First-principles data

| crystal | functional | remark | result |
|---|---|---|---|
| amorphous Si51Al26Sr23 oxide | r2SCAN with HSE06's shift | a learned potential made the glass | calculated Tauc gap 6.26 eV; refractive index at 633 nm 1.559 |
| amorphous Te-P (11 at.% P, balance Te) | r2SCAN with HSE06's shift | a learned potential made the glass; this method failed a lab check: Tauc gap, between like materials | calculated Tauc gap 0.462 eV |
| amorphous Se-S-Ge (24 at.% S and 9 at.% Ge, balance Se) | r2SCAN+rVV10 | a learned potential made the glass | density 3.711 g/cm³; Young's modulus 11.8 GPa; mean coordination 2.18; mean bond length 2.301 Å; formation energy 0.00786 eV/atom |
| amorphous Sn80In14Zr6 oxide | r2SCAN with HSE06's shift | a learned potential made the glass | calculated Tauc gap 2.41 eV; refractive index at 633 nm 2.085 |
| amorphous Al38Si31B16Mg15 oxynitride with 30% N | r2SCAN+rVV10 | a learned potential made the glass | mean bond length 1.769 Å; formation energy -2.40 eV/atom |
| amorphous hafnium yttrium strontium oxide (Hf0.54Y0.36Sr0.1O1.72) | r2SCAN+rVV10 | a learned potential made the glass | density 7.378 g/cm³; Young's modulus 127 GPa; mean coordination of the cations 6.36; mean bond length 2.224 Å; formation energy -3.76 eV/atom |
| amorphous Al53Y47 oxynitride with 35% N | r2SCAN+rVV10 | a learned potential made the glass | density 4.182 g/cm³; Young's modulus 131 GPa; mean coordination of the cations 4.98; mean bond length 2.111 Å; formation energy -2.77 eV/atom |
| amorphous Te-Ge-Si (29 at.% Ge and 14 at.% Si, balance Te) | r2SCAN+rVV10 | a learned potential made the glass | density 4.979 g/cm³; Young's modulus 23.9 GPa; mean coordination 2.82; mean bond length 2.629 Å; formation energy 0.0401 eV/atom |